Computed values

Calculations on Mg2TiRh3 in Cmmm with a learned potential, quasi-harmonic to first order, on a structure that the potential relaxed and DFT didn't yield an average linear thermal expansion coefficient at 300 K (machine-learning potential) of 10.0 10⁻⁶/K, a mean linear thermal expansion coefficient from 300 to 1000 K predicted by a machine-learning potential of 10.7 10⁻⁶/K, a Grüneisen parameter γ at 300 K (MLIP) of 1.71, a constant-volume temperature derivative of pressure at 300 K from a machine-learned force field of 4.45 MPa/K, a lattice thermal expansion coefficient (1/a)(da/dT) at 300 K with an ML potential of 9.8 10⁻⁶/K and a linear thermal expansion coefficient along the b axis at 300 K from a machine-learned potential of 9.5 10⁻⁶/K.

Calculations on a (3 1 1) slab of τ-AlNi20B14 (no spin) with r2SCAN meta-GGA yield a workfunction of 5.23 eV.

With r2SCAN meta-GGA, we obtain for tetragonal In4La9 in I4/m a volumetric mass density of 6.40 g/cc, an energy above the convex hull of competing phases of 23 meV atom⁻¹, an E_coh of 3.90 eV/atom and an electronic DOS g(EF) of 1.11 per eV per atom.

With r2SCAN meta-GGA, we obtain for triclinic Dy6Pr17SbO36 in P1 (remark: 4f moments left out) a net spin moment of 0.00 μB per atom.

With r2SCAN+rVV10, we obtain for a Zn interstitial defect in tetragonal Hg4MgTe5 in I-4m2 (remark: with one Hg atom pushed out of its site, may include the filling of a band, with the framework broken) a binding energy for single-Zn insertion of -0.67 eV.

Calculations on BaNiO2 in Cmcm with r2SCAN meta-GGA yield a compression modulus of 85 GPa.

Calculations on a (21-31) slab of rhombohedral MoSc3O6 in R-3 with r2SCAN+U yield a H adsorption energy at an anion site of -0.76 eV.

With DFT (PBEsol), we obtain for orthorhombic InAg6Sb in Pmm2 a net spin moment of 0.00 μB per atom.